tetragonal CoGe2IrLa in I-4m2, no. 119, neutral germanium self-interstitial (Ge_i), 25-site supercell, all Δμ = 0 relative to the elemental phases
functional: DFT (LDA)
remark: doubtful: it includes the strain energy of another functional's geometry
defect formation energy: 2.06 eV

A15 Cr, substitutional molybdenum dopant (Mo_Cr) (14-fold site), 1 out of 32
functional: DFT-r2SCAN
substitution energy: 0.44 eV

rhombohedral Rh3SiZr2 in R-3m, no. 166, neutral nitrogen interstitial defect (N_i), 24-site supercell, all Δμ = 0 relative to the elemental phases
functional: WC
remark: doubtful: it includes the strain energy of another functional's geometry
defect formation energy: -0.56 eV

WMoSSe3 in P2/m
functional: HSE06+D3
theoretical minimum vertical band gap: 1.753 eV

monoclinic Cd3S7Zn4 in Cm, no. 8, neutral zinc monovacancy (V_Zn) (site 2 of 4), calculated in a cell of 28 atoms
functional: DD-RSH-CAM
theoretical highest occupied to lowest unoccupied eigenvalue gap: 0.000 eV
largest local magnetic moment (spin contribution): 0.426 Bohr magnetons

orthorhombic GeMoZr in Pnma, no. 62, (001) surface plane, 8.3-Å-thick slab
functional: vdW-DF2
remark: doubtful: it includes the strain energy of another functional's geometry
surface energy: 1.71 J/m^2

orthorhombic B4Ca2Ir5 in Fmmm, no. 69, neutral iridium monovacancy (V_Ir) (site 3 of 3), 44-site supercell, all Δμ = 0 relative to the elemental phases
functional: DFT-PBEsol
defect formation energy: 3.19 eV

tetragonal Mo8Ta in I4/mmm, no. 139, tungsten replacing molybdenum (W_Mo) (next to 6 Mo and 2 Ta), 1 out of 24
functional: DFT-PBEsol
substitution energy: 0.03 eV